First-principles data

| Compound | System | Theory | Remark | Activation barrier from the separately adsorbed reactants [eV] |
|---|---|---|---|---|
| reaction Rh(CH2CHCHCH2)(Cp)* + O* → Rh(CH2CHCHCH2)* + cyclo[CH(O)CHCHCHCH]* on Rh(111) precovered with 10.2 O per nm² | 1.57 nm² surface supercell | r2SCAN+rVV10//rev-vdW-DF2 | the same calculation in rev-vdW-DF2 missed its lab check on clean surfaces' barriers; an adsorbate's ring lies on the surface, and has nearly left its metal; the barrier may be too high, as the path starts above the reactants' lowest state; the barrier may be too low, as DFT didn't follow the whole path; DFT didn't follow the whole path; the slab's lower magnetic state isn't used | 1.86 |
| elementary step NH3(ads) + Cl(ads) → NH2(ads) + HCl(ads) on η2-CuAl(001) (Al/Cu termination, axes b < c < a) | - | rev-vdW-DF2 | this method missed its lab check; a lower minimum lies just before the saddle | 1.75 |
| reaction Si2H6* + F* → SiH3SiH2* + HF* on Si-terminated TaSi2(10-12) precovered with 15.7 F per nm² | 1.53 nm² surface supercell | r2SCAN+rVV10//rev-vdW-DF2 | the same calculation in rev-vdW-DF2 missed its lab check on clean surfaces' barriers; the surface itself rearranges; the layer rearranges into a lower form than its reference; it may split as it lands; the layer rearranges into a higher form than its reference, and a lower one may exist; the layer has a lower arrangement that the search missed; the search may have missed a lower arrangement of the layer; may include a further rebuilding of the surface | 3.07 |
| reaction MoH2Cp2* + H* → MoH2(Cp)* + CpH* on Mo/Si-terminated tetragonal MoSi2(110) | - | r2SCAN+rVV10//rev-vdW-DF2 | the same calculation in rev-vdW-DF2 missed its lab check; only an estimate, as no saddle converged | 0.95 |
| reaction CH2CHO* + O* → CH2CO* + OH* on the Pt(111) surface | - | optB88-vdW//rev-vdW-DF2 | the same calculation in rev-vdW-DF2 missed its lab check | 1.19 |
| reaction Ru(C2H5)Cp(CO)2* + O* → Ru(cyclo[CCHCHCHCH])(C2H5)(CO)2* + OH* on Ru(10-15) precovered with 5.9 O per nm² | 1.69 nm² surface supercell | RPBE//rev-vdW-DF2 | the layer rearranges into a higher form than its reference, and a lower one may exist; the barrier may be far too high, as the path may not begin at the reactant's lowest pose; the search may have missed a lower arrangement of the layer | 1.54 |
| reaction AlH2* + CuI* → AlH2I* + Cu* on Cu(111) | - | optB88-vdW//rev-vdW-DF2 | the same calculation in rev-vdW-DF2 missed its lab check | 0.08 |
| the reaction CoCl2* + SiI3* → CoCl* + SiClI3* on Co/Si-terminated CoSi2(110) | - | rev-vdW-DF2 | this method missed its lab check; close to its periodic image, so may depend on the cell's size; only an estimate, as no saddle converged | 0.88 |
| the reaction Hf(CH3)* + H* → Hf* + CH4* on Si-terminated HfSi(210) (axes b < c < a) | - | rev-vdW-DF2 | this method missed its lab check; the saddle is only one stage's, and another may be higher; a lower minimum lies just before the saddle; DFT didn't follow the whole path | 0.85 |
| the reaction TiCl4* + SiI3* → TiCl3* + SiClI3* on Si/Ti-terminated Ti5Si3(0001) | - | rev-vdW-DF2 | this method missed its lab check; the program warned about an electronic state; close to its periodic image, so may depend on the cell's size; a much lower path may exist; the path's real top is probably higher; only an estimate, as no saddle converged | 2.34 |
| Al(C2H5)2* + RuCl2(CO)3* → Al(C2H5)2Cl* + RuCl(CO)3* on RuAl(110) (Al/Ru termination) | - | RPBE//rev-vdW-DF2 | a much lower path may exist; only an estimate, as no saddle converged | 1.37 |
| elementary reaction ZrBr4(ads) + AlI3(ads) → AlBrI3(ads) + ZrBr3(ads) on the Al-terminated (110) surface of ZrAl3 (D0_23) | - | r2SCAN+rVV10//rev-vdW-DF2 | the same calculation in rev-vdW-DF2 missed its lab check; further bonds break past the saddle | 1.80 |
| reaction Hf(CH3)(NH2)Cp2* + H* → Hf(NH2)Cp2* + CH4* on Hf/N-terminated HfN(100) | - | r2SCAN+rVV10//rev-vdW-DF2 | the same calculation in rev-vdW-DF2 missed its lab check | 2.13 |
| Al(CH3)2Cl* + NiCl2* → Al(CH3)2Cl2* + NiCl* step on the (10-11) surface of Ni2Al3 with Al termination | - | optB88-vdW//rev-vdW-DF2 | the same calculation in rev-vdW-DF2 missed its lab check; a lower path, on which other bonds change too, may exist | 0.86 |
| cyclo[C(CH3)CH(O)CHCCH](ads) + O(ads) → cyclo[C(CH3)CCCHCH(O)](ads) + OH(ads) on Ir(100) | - | optB88-vdW//rev-vdW-DF2 | the same calculation in rev-vdW-DF2 missed its lab check | 1.40 |